Compound & Space group & System & Method & Remark & Result \\
\hline
(11$\bar{2}$0)-oriented CuLuSi surface & #194 & 6.1 Å thick & hybrid DFT (HSE06) & - & density of states within about 0.2 eV of the Fermi level 0.564 states/eV per atom \\
AuSn$_4$ & - & (010)-oriented film, ca. 12 Å thick, outermost tin exchanged for antimony & DFT (PBEsol) & - & mean distance to the nearest neighbour 2.872 Å; height between the outermost atoms 9.062 Å; distance from a replaced site to the nearest atom of the rest of the film 2.873 Å \\
La6AlBi & P4/mmm & - & DFT (r2SCAN) & - & lattice constant a 5.029 Å; lattice constant c 10.08 Å \\
CaFeSbO5 & C2/c & Ni substituting for Fe, 1 in 4 & hybrid DFT (HSE06) & - & calculated widest gap near the Fermi level 3.054 eV; calculated gap between filled and empty levels 3.054 eV; net spin moment of the cell 2 μB; largest spin moment on one atom 3.965 μB \\
Hg$_2$MgTe$_3$ & #44 & - & DFT (PBEsol) & - & bulk modulus 40 GPa \\
InMg$_{14}$Sn & #123 & gallium substituting for magnesium (GaMg) (site 2 of 5), 1 out of 28 & hybrid DFT (HSE06) & - & density of states within about 0.4 eV of the Fermi level 0.353 states/eV per atom \\
(010)-oriented NaNiO$_2$ surface & #14 & 6.0 Å thick & DFT (r2SCAN) & - & mean distance to the nearest neighbour 1.979 Å; distance between the film's outermost nuclei 4.837 Å; shortest distance between two atoms 1.867 Å \\
NaLaTi2O6 & R3 & neutral Ti vacancy (site 2 of 2), 40-atom cell & DFT (r2SCAN) & - & mean outward shift of the defect site's first shell of neighbours 0.032 Å; largest shift of a host atom 0.280 Å \\
BW$_2$ & #140 & bismuth substituting for tungsten (BiW), 1 out of 16 & DFT (r2SCAN) & - & density of states within about 0.4 eV of the Fermi level 0.477 states/eV per atom \\
SrPt2Zn4 & P42/mnm & (100) surface, 11.5 Å film & r2SCAN+SOC & doubtful: it includes the strain energy of another functional's geometry & surface energy 1.33 J/m2 \\
GaIn$_5$Se$_5$Te & - & neutral tellurium antisite on the selenium site (TeSe) (site 2 of 5) in a sheet, supercell size: 36 atoms & DFT (r2SCAN) & - & ionization potential 5.96 eV \\
ordered Cd$_{0.8}$Zn$_{0.2}$S$_{0.8}$Te$_{0.2}$ & #44 & - & DFT (LDA) & doubtful: it includes the strain energy of another functional's geometry & formation energy -0.61 eV/atom \\
CuIn$_3$Ni & #156 & germanium substituting for indium (GeIn) (next to 3 Cu, 6 In and 2 Ni), 1 out of 18 & PBEsol+DMFT & - & largest lasting moment of a d shell in the paramagnet 0.048 μB; largest instantaneous moment of a d shell 0.946 μB \\
(110)-oriented AlCuRhSc surface & #216 & 8.7 Å thick & DFT (PBEsol) & - & surface energy 1.53 J/m2 \\
CaTaIr & P4/nmm & - & r2SCAN-L & - & density of states within about 0.2 eV of the Fermi level 0.665 states/eV per atom \\
Mo$_8$TaW$_2$ & #12 & - & PET-OMat-S (machine-learned potential) & - & formation energy -0.05 eV/atom \\
Co$_2$Ni$_3$Pt$_2$ & #12 & neutral carbon at an interstitial site (C$_{\mathrm{i}}$), relative to the pure elements, supercell of 28 atoms & DFT (r2SCAN) & - & formation energy 1.81 eV \\
Hf2Co2In & P4/mbm & - & PET-OMat-S (machine-learned potential) & - & shear modulus (Hill average) 56.59 GPa; Young's modulus (Hill average) 148.9 GPa; elastic constant C11 197.4 GPa; elastic constant C12 91.47 GPa; elastic constant C13 110.1 GPa; elastic constant C33 198.9 GPa \\
MoNb$_3$Ru$_2$ & - & (010)-oriented film, thickness ≈ 13 Å, indexed as {110} in the underlying cubic cell, Ni substituted for the outermost Ru & HISS & - & density of states within about 0.2 eV of the Fermi level 0.570 states/eV per atom \\
CuS$_2$Y & #62 & arsenic substituting for sulfur (AsS) (4-fold site), 1 out of 16 & DD-PBE0 & - & calculated widest gap near the Fermi level 1.585 eV; calculated gap between filled and empty levels 0.000 eV \\
CMgTi$_2$ & #166 & - & DFT (PBEsol) & - & density of states within about 0.2 eV of the Fermi level 0.549 states/eV per atom; mean Fermi velocity 2.574 10⁵ m/s \\
BiSe$_4$Te & #10 & 2D sheet, 1 ML & PET-MAD-S 1.6 (machine-learned potential) & doubtful: it includes the strain energy of another functional's geometry & formation energy -0.06 eV/atom \\
(110)-oriented CuNiPd surface & #107 & 5.6 Å thick & hybrid DFT (HSE06) & doubtful: the cells may be in different spin or electronic states, so their differences needn't come from the stated change & density of states within about 0.2 eV of the Fermi level 0.232 states/eV per atom; spin polarisation near the Fermi level -10.37 %; largest spin moment on one atom 1.035 μB \\
O$_6$SnSrTe & #149 & indium substituting for tin (InSn), 1 out of 6 & DFT (PBEsol) & - & substitution energy 2.52 eV \\
La$_6$NOSn$_2$ & #225 & phosphorus substituting for nitrogen (PN), 1 out of 4 & hybrid DFT (HSE06) & doubtful & substitution energy 1.21 eV \\
BiLiSr & #62 & calcium substituting for strontium (CaSr), 1 out of 8 & DFT (r2SCAN) & - & substitution energy 0.20 eV \\
W2Mo3Se10 & Cm & sheet, 1 layer & PET-OMAD-S+D3(BJ) (machine-learned potential) & - & formation energy -0.48 eV/atom \\
Sr3CaAl8 & P3m1 & La substituting for Sr (next to 12 Al and 4 Sr), 1 in 9 & hybrid DFT (HSE06) & - & density of states within about 0.4 eV of the Fermi level 0.411 states/eV per atom \\
rhombohedral LaGaO3 & R-3c & - & SevenNet-0 (machine-learned potential) & - & formation energy -2.71 eV/atom \\
BiPd$_4$Pt & - & (010)-oriented film, film thickness ~8 Å, plane indexed on the ordered lattice, Zn replacing the outermost Pd atoms & HSE12 & - & density of states within about 0.2 eV of the Fermi level 0.317 states/eV per atom \\
Ta2VO6 & P42/mnm & Co substituting for Ta, 1 in 8 & hybrid DFT (HSE06) & not the ground state & substitution energy 2.99 eV \\
(10$\bar{1}$0)-oriented Co$_5$Mo surface & #189 & 3.8 Å thick & r2SCAN+rVV10 & - & magnetic moment 1.67 μB/atom \\